Al substituting for Si (Al_{Si}) in AgCuHgSiS₄ in I-4 (growth conditions giving the lowest defect formation energy) was studied in r²SCAN with HSE06 band edges, where its defect formation energy of the +1 charge state for E_F at the valence band edge equals 1.38 eV, its defect formation energy of the 0 charge state for E_F at the valence band edge equals 1.21 eV and its defect formation energy of the -1 charge state for E_F at the valence band edge equals 1.30 eV. Within r²SCAN with HSE06 band edges, a Tm-site vacancy (V_{Tm}) in RbTmP₄O₁₂ in P2₁/c (growth conditions giving the lowest defect formation energy) (remark: further charges may be stable) is found to have a defect formation energy of the -1 charge state for E_F at the valence band edge of 8.53 eV, a defect formation energy of the -2 charge state for E_F at the valence band edge of 9.60 eV and a defect formation energy of the -3 charge state for E_F at the valence band edge of 13.47 eV. The (001) facet of Zr₂Ni₂GaBi in I-42d (terminated by Zr over GaBi, from the bulk band edges) was studied in HSE, where its conduction band minimum below the vacuum level equals 3.8 eV. Within r²SCAN+rVV10, the (101) facet of BiSbTe in Pnma (terminated by BiTe over Te) is found to have a Δz of surface Bi (positive away from the slab center) of -0.11 Å and a Δz of surface Te (positive away from the slab center) of 0.13 Å. Within r²SCAN with HSE06 band edges, a N-site vacancy (V_{N}) in Mg₂GaPN₄ in Pmn2₁ (Wyckoff site 4b, x = 0.22, y = 0.81, z = 0.09, growth conditions minimizing the defect formation energy) (remark: further charges may be stable) is found to have a defect formation energy of the +3 charge state for E_F at the valence band edge of -0.90 eV, a defect formation energy of the +2 charge state for E_F at the valence band edge of -0.45 eV, a defect formation energy of the +1 charge state for E_F at the valence band edge of 0.15 eV, a defect formation energy of the 0 charge state for E_F at the valence band edge of 2.48 eV and a defect formation energy of the -1 charge state for E_F at the valence band edge of 5.42 eV. A S antisite on the Cd site (S_{Cd}) in Cd₃BeS₄ in P-43m was studied in r²SCAN with HSE06 band edges (remark: further charges may be stable), where its (2+/+) thermodynamic transition level above the valence band edge equals 0.45 eV, its (2+/+) thermodynamic transition level below the conduction band edge equals 2.30 eV, its (+/0) thermodynamic transition level above the valence band edge equals 0.83 eV, its (+/0) thermodynamic transition level below the conduction band edge equals 1.92 eV, its (0/2-) thermodynamic transition level above the valence band edge equals 1.96 eV and its (0/2-) thermodynamic transition level below the conduction band edge equals 0.79 eV. Within r²SCAN+rVV10, BiSbI₆ in C2 is found to have a minimum Sb–I interatomic distance of 3.02 Å and a minimum Bi–I interatomic distance of 3.08 Å. P vacancy in Mg2Si2As3P in C2 (in the growth that favours it most) was studied in r²SCAN with HSE06 band edges (remark: further charges may be stable), where its defect formation energy of the +3 charge state for E_F at the valence band edge equals 1.65 eV, its defect formation energy of the +2 charge state for E_F at the valence band edge equals 1.82 eV, its defect formation energy of the +1 charge state for E_F at the valence band edge equals 1.85 eV, its defect formation energy of the 0 charge state for E_F at the valence band edge equals 2.71 eV, its defect formation energy of the -1 charge state for E_F at the valence band edge equals 3.86 eV and its defect formation energy of the -2 charge state for E_F at the valence band edge equals 6.21 eV. A random substitutional alloy of LaCuPdSi₂ in I4/mmm was studied in r²SCAN, where its average volume per atom equals 18 Å³/atom. The Pt_Sn–Sn_Pt double antisite in niggliite (PtSn) (charge: 0) was studied in r²SCAN, where its formation energy of a close antisite pair equals 3.15 eV. The (100) facet of BaY₂ZnO₅ in Pnma (terminated by 2 O over Y, from the bulk band edges) was studied in HSE, where its ionization potential equals 5.1 eV. Within r²SCAN+U, a neutral O-site vacancy (v_{O}) in V₆O₁₃ in C2/m (under O-rich conditions, 4i site with fractional coordinates 0.11, 0, 0.8) is found to have a defect formation energy of 2.5 eV. Within r²SCAN, the (10-11) surface of Nb2Ru3Ge2 in R3m (ending in Nb over Ru, Ge, Ru, Nb and Ru, from the bulk band edges) is found to have an ionization potential of 3.5 eV. A C-site vacancy (V_{C}) in C₁₇H₁₆N₂ in P-1 (chemical potentials from equilibrium with the compound's decomposition products, position 2i, (x, y, z) = (0.15, 0.85, 0.67)) was studied in r²SCAN+rVV10 with HSE06 band edges, where its formation energy (E_F = E_g/2) equals 0.72 eV. P substituting for Si (P_{Si}) in thortveitite (Sc₂Si₂O₇) was studied in r²SCAN with HSE06 band edges, where its (+/0) thermodynamic transition level above the valence band edge equals 5.43 eV and its (+/0) thermodynamic transition level below the conduction band edge equals 0.96 eV. Cd vacancy in MgCd2Te3 in Cc (site 4a at 0.0 0.25 0.5, in the growth that favours it most) was studied in r²SCAN+rVV10 with HSE06 band edges (remark: further charges may be stable), where its formation energy (E_F = E_g/2) equals 1.35 eV.